Simulation summary

trigonal InPd6Gd2 (P-3m1, no. 164) (uniaxial strain ε = -1.5% along [0001]) was studied in HSE06, where its near-E_F spin polarization equals 7.44 %, its maximum local spin moment equals 7.098 μ_B, its strain energy per atom equals 0.948 meV/atom and its longitudinal stress in uniaxial tension (+) or compression (−) equals -0.971 GPa.
Within LDA, rhombohedral Cu3Ni5 (R-3m, no. 166) (remark: doubtful) is found to have a near-E_F spin polarization of -40.56 %.
Within r2SCAN, trigonal Sn3Au3CoIn2 (P3m1, no. 156) (constrained to the In2AgAu3Sn3 lattice) (remark: doubtful) is found to have a near-E_F spin polarization of -42.65 %.
Within PBEsol, tetragonal Mn5WSc4 (P4/mmm, no. 123) (ferromagnetically ordered) (remark: doubtful) is found to have a near-E_F spin polarization of -39.57 %.
Within MS-PBEl, cubic Mg6Cr (Fm-3m, no. 225) (remark: not the ground state; doubtful) is found to have a near-E_F spin polarization of -36.88 %.
Within r2SCAN, tetragonal Sn2Tl4FeSc2 (I4/mmm, no. 139) (remark: doubtful) is found to have a near-E_F spin polarization of 4.14 %.
Within HSE06, EuAuZn2Ge (I4mm) is found to have a near-E_F spin polarization of 1.53 % and a maximum local spin moment of 6.980 μ_B.
Within HSE06, tetragonal FeCaO2 (P4/mmm, no. 123) (4 GPa) is found to have a near-E_F spin polarization of 17.84 % and a maximum local spin moment of 3.642 μ_B.
Mn4AuC2As (P-6m2) was studied in r2SCAN+rVV10, where its near-E_F spin polarization equals -15.03 % and its maximum local spin moment equals 2.709 μ_B.
Within LDA, hexagonal Co3Re (P63/mmc, no. 194) (constrained to the ReIr3 lattice) is found to have a near-E_F spin polarization of -14.73 % and a maximum local spin moment of 0.655 μ_B.
tetragonal IrFe3Hf4 (P4/mmm, no. 123) was studied in vdW-DF-cx (remark: doubtful), where its near-E_F spin polarization equals 56.82 %.
Within PBEsol+U, cubic Sn3U (Pm-3m, no. 221) (remark: not the ground state; doubtful) is found to have a near-E_F spin polarization of 47.90 % and a maximum local spin moment of 1.235 μ_B.